When an N atom (in C6H18N3Ti; bonded to 2 C and Ti) of the adsorbed product of the step O-H* + Ti(NMe2)4 → O-Ti(NMe2)3* + HNMe2 on hydroxylated (111)-oriented slab of bixbyite In2O3 with 3.4 bridged OH groups per nm² (at a coverage of 0.56/nm²) is calculated with r2SCAN+rVV10 (remark: the product may have lower forms), the d(N–C) is 1.45 Å, the d(N–Ti) is 1.90 Å and the height relative to the topmost heavy atom of the surface before adsorption is 3.4 Å. When an N atom (bonded to 2 C and Mo, and to Al of the surface) of intact adsorbed Mo(NtBu)2(NMe2)2 on amorphous Al2O3 surface at a coverage of 7.2 OH per nm² (at a coverage of 0.45/nm²) is calculated with r2SCAN+rVV10 (remark: one small patch, and a learned potential made the glass; the surface is metastable, as it has a lower form; at best metastable, as a reacted form is lower; a bond of the surface opens), the d(N–C) is 1.49 Å, the d(N–Mo) is 2.16 Å, the bond length between adsorbate N and surface Al is 2.03 Å and the height relative to the topmost heavy atom of the surface before adsorption is 0.3 Å. We ran r2SCAN+rVV10 on an N atom (in C4H10N; bonded to 2 C, and to 2 Zn of the surface) of the adsorbed product of the step SiH2(NEt2)2 → SiH2(NEt2)* + NEt2* on pristine wurtzite ZnO(10-10) (at a coverage of 0.75/nm²) (remark: the product may have lower forms) and found that its d(N–C) is 1.48 Å, its shortest adsorbate–surface N–Zn distance is 2.08 Å, its d_max(N–Zn_surf) is 2.09 Å and its height relative to the topmost heavy atom of the surface before adsorption is 1.7 Å. When an N atom (in C8H19MoN2S; bonded to C and Mo; one of 2 alike) of the adsorbed product of the step O-Mo(NtBu)2(NMe2)* + H2S → O-Mo(NtBu)2(SH)* + HNMe2 (earlier: Mo(NtBu)2(NMe2)2 binds at O-H and loses NMe2 as HNMe2) on OH-terminated α-cristobalite SiO2(101) bearing 4.9 single Si–OH groups per square nanometer (at a coverage of 0.61/nm²) is calculated with r2SCAN+rVV10 (remark: the product may have lower forms), the d(N–C) is 1.45 Å, the d(N–Mo) is 1.74 Å and the height relative to the topmost heavy atom of the surface before adsorption is 2.0 Å. When an N atom (in C2H6N; bonded to 2 C, and to Ge of the surface) of reacted Ta(NMe2)5 (split into C8H24N4Ta (on Ge) and C2H6N (on Ge)) on clean Ge(100)-p(2×2) surface with asymmetric dimers (at a coverage of 0.78/nm²) is calculated with r2SCAN+rVV10 (remark: other products may be lower), the d(N–C) is 1.45 Å, the bond length between adsorbate N and surface Ge is 1.89 Å and the height relative to the topmost heavy atom of the surface before adsorption is 1.4 Å. When an N atom (bonded to 2 C and Si; accepting an H bond from O) of intact adsorbed SiH2(NEt2)2 on hydroxylated monoclinic ZrO2(-111), with 4.5 bridging OH per nm² (coverage 0.75 per nm²) is calculated with r2SCAN+rVV10 (remark: a bond of the surface opens), the d(N–C) is 1.47 Å, the d(N–Si) is 1.76 Å, the d(H···A) of the H-bond accepted from O is 1.90 Å and the height relative to the topmost heavy atom of the surface before adsorption is 1.7 Å. We ran r2SCAN+rVV10 on an N atom (bonded to 2 C and Zr, and to Ga of the surface; one of 2 alike) of intact adsorbed Zr(NMe2)4 on clean GaAs(110) (at a coverage of 0.74/nm²) and found that its d(N–C) is 1.47 Å, its d(N–Zr) is 2.26 Å, its bond length between adsorbate N and surface Ga is 2.08 Å and its height relative to the topmost heavy atom of the surface before adsorption is 1.7 Å. When an N atom (bonded to 2 C and Hf) of intact adsorbed Hf(NMe2)4 on bare (11-20) face of 4H-SiC (at a coverage of 0.93/nm²) is calculated with r2SCAN+rVV10 (remark: partly dissociated, with a bond stretched by over 18%), the d(N–C) is 1.45 Å, the d(N–Hf) is 2.05 Å and the height relative to the topmost heavy atom of the surface before adsorption is 3.9 Å. We ran r2SCAN+rVV10 on an N atom (bonded to 2 C and Zr; one of 2 alike) of intact adsorbed Zr(NMe2)4 on fluorinated (-111) facet of m-HfO2 (θ_F = 18.3 nm⁻²) (at a coverage of 0.76/nm²) (remark: the surface is metastable, as it has a lower form; a bond of the surface opens) and found that its d(N–C) is 1.45 Å, its d(N–Zr) is 1.99 Å and its height relative to the topmost heavy atom of the surface before adsorption is 1.8 Å.